crystal, space group, case, method, "E_ads(NH3, molecular) (MLIP energies and geometries) [eV]"
LaZrAs, I4/mmm, (001) facet, PET-MAD, -0.65